dissociative electron capture by gaseous GaOI to give GaI + O⁻
functional: PBE0-D3(BJ)//ωB97X-D3(BJ)
remark: not checked against measurements
thermochemical threshold energy at 0 K: 1.71 eV

gas-phase dissociative ionization e⁻ + PhPO3H2 → C6H6O2P (SMILES O=[P](O)c1ccccc1) + OH⁺ + 2 e⁻, parent molecule: phenylphosphonic acid
functional: r2SCAN-D4//ωB97X-D3(BJ)
remark: not checked against measurements
thermochemical threshold energy at 0 K: 17.77 eV

dissociative electron attachment to gas-phase FeI producing Fe⁻ and I
functional: r2SCAN-D4//ωB97X-D3(BJ)
remark: not checked against measurements; includes a large, rough spin-orbit shift; a ground state's spin is unsure
thermochemical threshold energy at 0 K: 2.12 eV

gas-phase dissociative ionization e⁻ + TiCl3(OEt) → TiCl3 + OEt⁺ (rearranged) + 2 e⁻
functional: r2SCAN-D4//ωB97X-D3(BJ)
remark: not checked against measurements
thermochemical threshold energy at 0 K: 10.61 eV

the gas-phase dissociative ionization e⁻ + GeMe(CF3) → GeMe + CF3⁺ + 2 e⁻
functional: ωB97M-V//ωB97X-D3(BJ)
remark: not checked against measurements
thermochemical threshold energy at 0 K: 11.77 eV

F atom elimination upon electron attachment to isolated SnF4(CO) yielding SnF3(CO)⁻ as fragments held weakly together
functional: r2SCAN-D4//ωB97X-D3(BJ)
remark: not checked against measurements
thermochemical threshold energy at 0 K: 0.63 eV

gas-phase dissociative ionization e⁻ + Al(SiMe3)Cl2 → AlCl2 + SiMe3⁺ + 2 e⁻
functional: B2GP-PLYP-D3(BJ)//ωB97X-D3(BJ)
remark: not checked against measurements
thermochemical threshold energy at 0 K: 9.23 eV

process ZnCl(OSiH3)(g) + e⁻ → Zn(OSiH3)(g) + Cl⁺(g) + 2e⁻
functional: PBE0-D3(BJ)//ωB97X-D3(BJ)
remark: not checked against measurements
thermochemical threshold energy at 0 K: 17.37 eV